First-principles data

[RPBE//rev-vdW-DF2] CH3CHCH(a) → CH3CCH(a) + H(a) on the Cu(111) facet (remark: not checked against measurements): ΔrE for separately adsorbed species = 0.27 eV
[r2SCAN+rVV10//rev-vdW-DF2] SiHOC(CH3)(CHC(CH3)(O))* → acac* + SiH* on Co(0001), acac: acetylacetonate (remark: not checked against measurements): ΔrE for separately adsorbed species = 0.27 eV
[r2SCAN on r2SCAN+rVV10 geometries] SiO2 glass with six Si atoms per OH group (represented by Si36O75H6), reaction Si-O + HF → Si-F + H-O of one molecule with one Si-O bond, mean of representative bonds, n = 3 (remark: the same calculation in r2SCAN+rVV10 missed its lab check on reaction energies; the glass is a bond-switching model; at some sites the attacked bond doesn't fully break): reaction energy relative to the gas-phase molecule and the pristine glass (negative = exothermic) = 0.13 eV
[HSE06-D3(BJ)//r2SCAN+rVV10] (001)-(2×1) surface of Si, clean away from the reaction site, reaction SiH2Cl* → SiH2* + Cl* (decomposition of an adsorbed fragment; the group's Cl moves to a surface Si atom that is three or more bonds from its site, and its Si atom bonds to a surface Si atom that is two bonds from its site) at the two atoms of one dimer (Si-SiH2Cl and Si-Cl), 2.36 nm² surface cell (remark: not checked against measurements): ΔEr to the product at the lowest-energy site found = -0.80 eV
[rev-vdW-DF2] reaction SiFN(CH3)2* → N(CH3)2* + SiF* on Ni-terminated δ-Ni2Si(100) (axes b < a < c) (remark: not checked against measurements): ΔrE for separately adsorbed species = 0.47 eV
[optB88-vdW//rev-vdW-DF2] dissociation of adsorbed N2H4 into adsorbed NH2NH and H on NH-precovered Mo(110) (7.1 NH per nm²), surface cell area 1.12 nm² (remark: not checked against measurements; the layer rearranges into a lower form than its reference; the layer has a lower arrangement that the search missed; the search may have missed a lower arrangement of the layer): ΔrE for separately adsorbed species = -1.17 eV
[rev-vdW-DF2] carbon-depositing step CHC* → CH* + C* on mixed aluminum/nickel-terminated NiAl(110) (remark: not checked against measurements): ΔrE for separately adsorbed species = 0.31 eV
[r2SCAN+rVV10] Ru(0001) (clean surface), reaction C2F3O2* → C2F3O* + O* at a full inhibitor layer of CF3COOH (bound by CF3COOH → C2O2F3* + ½ H2; 6.3 per nm²), 1.57 nm² supercell (remark: this method missed its lab check on layers' densities and losses; the products may lie far above their lowest places): reaction energy ΔE, products in the adsorbed state = 0.89 eV
[rev-vdW-DF2] reaction Ir(cod)(Cp)* → Ir(cyclo[CCHCHCHCH])(cod)* + H* on Ir(211), cod: 1,5-cyclooctadiene (remark: this method puts whole depositions too far uphill): ΔrE for separately adsorbed species = -3.28 eV
[RPBE//rev-vdW-DF2] decomposition of adsorbed Rh(PF3)2 to adsorbed Rh(PF3) and adsorbed PF3 on the Rh(211) surface (remark: this method puts whole depositions too far uphill): ΔrE for separately adsorbed species = -0.36 eV
[PBE0-D3(BJ) on r2SCAN+rVV10 geometries] OSG (SiCOH) with one methyl group per three Si atoms (modeled as Si30C10O55H30), reaction Si-CH3 + H2O → Si-OH + CH4 of one molecule with one Si-CH3 bond, representative scissile bond of 1.83 Å, attacked Si center bearing 3 O and 1 C, departing C bearing 3 H and 1 Si, angled 110°, 111° and 111° from that bond (remark: the same calculation in r2SCAN+rVV10 missed its lab check on reaction energies; the glass is a bond-switching model): net reaction energy (zero at infinitely separated molecule and glass, byproduct evolved as free gas, exothermic negative) = -1.04 eV
[RPBE//rev-vdW-DF2] the reaction W(CH3)3* → W(CH3)2* + CH3* on Si-terminated tetragonal WSi2(112) (remark: this method puts whole depositions too far uphill): ΔrE for separately adsorbed species = -2.08 eV
[HSE06-D3(BJ)//r2SCAN+rVV10] fully H-covered 4H-SiC(0001) with one adatom on each top Si site, reaction Si-H* + HfCl4 → Si-Cl* + HfHCl3, 0.98 nm² supercell (remark: not checked against measurements; on the hexagonally stacked one of this polytype's two terraces; other bonds change too): E(adsorbed products) − E(separated reactants) = 0.41 eV, reaction energy from the separated reactants to the separated products = 0.94 eV, by-product desorption energy = 0.53 eV
[r2SCAN+rVV10//rev-vdW-DF2] bond-breaking step that turns adsorbed Ti(NH2)Cl2 into adsorbed Ti(NH)Cl2 plus hydrogen adatom on N/Ti-terminated TiN(100) (remark: this method puts whole depositions too far uphill): ΔrE for separately adsorbed species = 0.25 eV
[r2SCAN+rVV10//rev-vdW-DF2] the reaction NH* + O* → OH* + N* on Al-terminated Al3Ta(110) (remark: not checked against measurements): ΔrE for separately adsorbed species = 1.10 eV
[rev-vdW-DF2] the reaction Ti(C2H5)CpCl2* + H* → TiCpCl2* + C2H6* on Al-terminated Al3Ti(110) (remark: this method puts whole depositions too far uphill; a bond is so stretched that an adsorbate may be little more than its pieces): ΔrE for separately adsorbed species = -1.17 eV
[r2SCAN on r2SCAN+rVV10 geometries] a-SiO2, reaction Si-O + HBr → Si-Br + H-O of one molecule with one Si-O bond, at a typical Si–O–Si linkage of 158°, breaking bond 1.61 Å, target Si bonded to 4 O, leaving O to 2 Si (remark: the same calculation in r2SCAN+rVV10 missed its lab check on reaction energies; a learned potential made the glass): reaction energy relative to the gas-phase molecule and the pristine glass (negative = exothermic) = 1.56 eV
[optB88-vdW//rev-vdW-DF2] fragmentation of adsorbed SiI2CH3 into CH3 and SiI2 adspecies on Si-terminated t-MoSi2(112) (remark: not checked against measurements; a pose with a barely broken bond is lower): ΔrE for separately adsorbed species = -0.16 eV
[ωB97M-V//r2SCAN+rVV10] amorphous HfO2 surface with an OH density of 6.7 nm⁻², reaction CF3COOH → O2CCF3* + H*, 1.19 nm² supercell (remark: not checked against measurements; one patch of a glass that a learned potential made; other bonds change too): E(adsorbed products) − E(separated reactants) = -1.76 eV
[r2SCAN+rVV10//rev-vdW-DF2] the reaction SiCl2* → SiCl* + Cl* on Si/Ti-terminated C54-TiSi2(131) (axes a < b < c) (remark: not checked against measurements): ΔrE for separately adsorbed species = -0.21 eV
[rev-vdW-DF2] SiH3N(C(CH3)(NCH3))(CH3)* → Me-amd* + SiH3* on Si-terminated RhSi(011) (MnP-type, b < a < c), Me-amd: N,N'-dimethylacetamidinate (remark: not checked against measurements): ΔrE for separately adsorbed species = -1.13 eV
[rev-vdW-DF2] bond-breaking step that turns adsorbed CH3CH(CH2)CH3 into adsorbed CH3CH(CH2)CH2 plus hydrogen adatom on Al/Ir-terminated IrAl(110) (remark: not checked against measurements): ΔrE for separately adsorbed species = -0.27 eV
[HSE06-D3(BJ)//r2SCAN+rVV10] (001)-(2×1) surface of Ge, clean away from the reaction site, reaction GeH3* → GeH2* + H* (decomposition of an adsorbed fragment; the group's H moves to a surface Ge atom that is three or more bonds from its site, and its Ge atom bonds to a surface Ge atom that is two bonds from its site) at the two atoms of one dimer (Ge-GeH3 and Sn-H), 2.56 nm² surface cell (remark: not checked against measurements): ΔEr to the product at the lowest-energy site found = -0.31 eV
[r2SCAN+rVV10] amorphous Si2N2O, reaction Si-N + H2O → Si-OH + H-N of one molecule with one Si-N bond, at one 1.87 Å bond picked for a low product, with the attacked Si bonded to 1 O and 3 N, and the leaving N to 3 Si at angles of 89° and 153° to the bond (remark: this method missed its lab check on reaction energies; a learned potential made the glass): reaction energy relative to the gas-phase molecule and the pristine glass (negative = exothermic) = -1.98 eV